Calculated properties

r²SCAN+U run on tetragonal CrZrTiO6 (P42nm) finished: formation energy per atom = -2.97 eV atom⁻¹
DFT (r2SCAN) run on monoclinic CaCuGe2O6 (C2/c) finished: formation energy per atom = -1.91 eV atom⁻¹
r²SCAN+rVV10 run on triclinic C10H12AgN7O3 (P-1) finished: formation energy per atom = -0.10 eV atom⁻¹
DFT (r2SCAN) run on LaMg3Ir2 (C2/m) finished: formation energy per atom = -0.46 eV atom⁻¹
DFT (r2SCAN) run on monoclinic Na3Ga2RhO6 (C2/m) finished: formation energy per atom = -1.83 eV atom⁻¹
DFT (r2SCAN) run on paulmooreite (Pb2As2O5) finished: formation energy per atom = -1.35 eV atom⁻¹
r²SCAN+rVV10 run on hexagonal KLaSe2 (P63/mmc) finished: formation energy per atom = -2.09 eV atom⁻¹
r²SCAN+rVV10 run on rhombohedral K3SnBr6 (R-3) finished: formation energy per atom = -1.47 eV atom⁻¹